According to LAK, V_O in a monoclinic-HfO$_2$(001) stack between Ti$_3$AlC(001) electrodes (2.0 Å from the outermost electrode layer at interface 2, site with 1 Al + 2 Hf nearest neighbours, areal density 7.5×10¹³ cm⁻²) (remark: one site in one model) has a Bader electron transfer from the defect to the electrode of 0.65.
At the r2SCAN+rVV10 level, the band of the Si-O stretch of OH bonded to Si (mixed with the motion of the slab's own bonds; bend of OH bonded to Si; 6 modes per cell) at the reacting site before the step O-H* + O-MoCl4* → (O)2MoCl3* + HCl (earlier: MoCl5 binds at O-H and loses Cl as HCl) on a-SiO$_2$ (4.1 OH/nm²) (1.5 nm² per periodic cell) (remark: such values missed their lab check in r2SCAN+rVV10; one small patch, and a learned potential made the glass) shows a lower end of the band's harmonic frequency range of 920 cm⁻¹ and a maximum harmonic wavenumber among the band's modes of 1014 cm⁻¹.
At the PBEsol on r2SCAN+rVV10 geometries level, perovskite SrTiO$_3$ with 1 Y_Ti and 1 Ta_Ti substitutions in 8 formula units (most favorable arrangement found, cell and ions relaxed, space group P1, referred to pseudo-cubic axes a ≤ b ≤ c) (remark: not checked against measurements) shows an average Born effective charge of O along the a axis of -2.94 e, a mean Born charge of oxygen in the b direction of -2.94 e and an average c-axis Born charge of oxygen of -2.78 e.
At the PBE0-D3(BJ)/SMD//B3LYP-D4 level, the reaction in water in which H$_2$O$_2$, acting with the F⁻ anion, oxidizes the Si–Ge bond of SiH$_2$(GeH$_3$)-GeH$_3$ (a molecular model of SiGe) (nonconcerted oxidation, 3 additional explicit H₂O, 1 M preformed etchant complex) (remark: this method missed its lab check; ωB97M-V's barriers for Ge and SiGe are far above those from measured etch rates) shows a Gibbs free energy barrier at 25 °C (largest rise from the reactants or any preceding minimum) of 94.0 kJ/mol and a lg(k/s⁻¹) per bond from Eyring theory at 25 °C and c(preassociated etchant) = 1 mol/L of -3.7.
At the r²SCAN level, a S-for-O substitution ($\mathrm{S_{O}}$) in α-Al$_2$O$_3$ (space group #167) (spin magnetic moments of 1 and 0 μB in charge states +3 and +2, respectively, metastable in charge state +3) (remark: one charge is never the lowest (negative U); one charge would lose its carrier to a band; this method missed its lab check) shows a (+3/+2) triple donor level above the valence band of -0.20 eV and a (+3/+2) triple donor level below the conduction band of 7.35 eV.
At the HSE level, O$_2$ as a molecular interstitial in an amorphous oxide with cation composition In:Ga = 1:1 (adjacent to a void, where the 0 charge state is a spin-triplet O$_2$ molecule with one O coordinated to no cation and the other to In at 2.44 Å, Fermi energy at the conduction band edge, with respect to gaseous O$_2$) (remark: a learned potential made the glass; not checked against measurements, and a related check on crystals missed; without dispersion; one site in one model) shows an E$_f$ (q = 0) of 1.32 eV, an E$_f$ (q = -1) of 0.20 eV and an E$_f$ (q = -2) of -0.30 eV.
At the RPBE//rev-vdW-DF2 level, the reaction CCN* → CN* + C* on Al/Ni-terminated NiAl(110) (remark: not checked against measurements) shows a Δ$_r$E for separately adsorbed species of 0.35 eV.
At the r²SCAN level, O_i in a-InGaZnO$_4$ (charge state -1, O–Ga bond length 1.84 Å, O–Zn bond lengths 1.95 and 1.95 Å) (remark: a learned potential made the glass) shows a net atomic charge of that O from Bader analysis of -1.21 e.